Simulation summary

crystal; space group; theory; result
monoclinic EuGe2VO7; C2, no. 5; HSE06; calculated band gap 0.96 eV
orthorhombic Ba7Al4Sb9; Pmmn, no. 59; HSE06; calculated band gap 0.00 eV
tetragonal V5WMo4; P4/mmm, no. 123; r2SCAN; "interband ε2 (3 eV) 22; interband ε2 (5 eV) 17"
orthorhombic TaMnRuPt; Pmmm, no. 47; r2SCAN; "shear modulus 96.3 GPa; Young's modulus 253 GPa; Poisson ratio 0.32; density 14.8 g/cm³; hydrostatic bulk modulus 224 GPa; universal anisotropy index 0.67"
monoclinic K4CuAgAs2; C2/m, no. 12; r²SCAN+rVV10; mean electron mass 0.43 electron masses
Na2MgO2; P21/c; r2SCAN; energy of formation -1.97 eV per atom
trigonal HgAs2; P-3m1, no. 164; r²SCAN+rVV10; "energy above hull 37 meV/atom; cohesive energy 2.25 eV/atom; density 7.22 g/cm³; formation energy with spin-orbit coupling 0.061 eV/atom"
monoclinic Mg4Ir2In5; P2/m, no. 10; r2SCAN; "elastic constant (C11) 98.6 GPa; elastic constant (C12) 31.4 GPa; elastic constant (C13) 43.7 GPa; elastic constant (C22) 115 GPa; elastic constant (C23) 33.7 GPa; elastic constant (C33) 97.7 GPa"
YRh4In3; R-3m; r2SCAN; volume 17.2 Å³ per atom
Ag9BS6; P1; r2SCAN; calculated least direct gap 0.68 eV
monoclinic Rb2CaCu2Cl6; C2/m, no. 12; r²SCAN+rVV10; "electron mass (along b) 0.44 m_e; electron mass (along a) 0.52 m_e; electron mass (normal to the ab plane) 0.64 m_e"
orthorhombic CoGa3; Cmcm, no. 63; r2SCAN; "absorption of a small sphere in water (400 to 700 nm) 6.7 μm²/μm³; absorption of a small sphere in water (700 to 1350 nm) 2.7 μm²/μm³"
monoclinic Ni6Pt; C2/m, no. 12; r2SCAN; "states at the Fermi level per eV per atom of its element (Ni 3d) 1.25; states at the Fermi level per eV per atom of its element (Pt 5d) 0.45"
tetragonal Hf3CoNi2; P4/mmm, no. 123; r2SCAN; "reflectance (450 nm) 42 %; reflectance (550 nm) 43 %; reflectance (633 nm) 43 %; reflectance (650 nm) 44 %"
tetragonal Ag3NpF8; I4/mmm, no. 139; r2SCAN; "nearest neighbours (Np–F) 2.23 Å; nearest neighbours (Ag–F) 2.48 Å"
monoclinic H2SO4; P2_1/c, no. 14; r²SCAN+rVV10; "mean Bader charge (H) 0.68 e; mean Bader charge (S) 4.05 e; mean Bader charge (O) -1.35 e"
cubic Pd2ZnIn; Fm-3m, no. 225; r2SCAN; volume 15.8 Å³ per atom
orthorhombic RbAgPu2Te4; Cmcm, no. 63; r²SCAN+rVV10; "electrons per atom (filled shells, Rb 4p) 6.0; band centre from the valence band top (filled shells, Rb 4p) -11.23 eV; electrons per atom (filled shells, Ag 4d) 9.9; band centre from the valence band top (filled shells, Ag 4d) -4.35 eV; electrons per atom (filled shells, Pu 6d) 2.1; electrons per atom (filled shells, Pu 5f) 5.4"
orthorhombic La2Ga3Si; Pmm2, no. 25; r2SCAN; "permittivity at 633 nm (ε1) -2.6; permittivity at 633 nm (ε2) 17"
HfTiB3; Cmcm; r2SCAN; bulk modulus 221 GPa
NaLiHfF6; P-31c; r2SCAN; calculated least direct gap with spin-orbit coupling 8.45 eV
orthorhombic CaNiAl4; Cmcm, no. 63; r2SCAN; "plasma frequency 5.23 eV; rms Fermi velocity 7.85 ×10⁵ m/s; resistivity times mean free path 14.8 ×10⁻¹⁶ Ω m²; lowest plasma frequency 3.84 eV; highest plasma frequency 6.22 eV; resistivity times mean free path along best axis 10.6 ×10⁻¹⁶ Ω m²"
monoclinic BaSiAs2; C2/c, no. 15; r²SCAN+rVV10; "electron density of states mass 0.42 m_e; effective density of conduction states at 300 K 6.8e+18 per cm³; distance to the next conduction band 0.25 eV; hole mass 1.4 m_e; hole density of states mass 4.4 m_e; effective density of valence states at 300 K 2.3e+20 per cm³"
trigonal K2Pt(CN)6; P-31m, no. 162; r²SCAN shifted to the HSE06 gap; "onset of direct absorption at 1 per μm 7.42 eV; calculated onset above band gap 0.13 eV; onset of direct absorption at 10 per μm 7.64 eV; direct absorption at 589 nm 0.00 per μm; efficiency of an ideal solar cell 0.5 μm thick by direct absorption 0.0 %"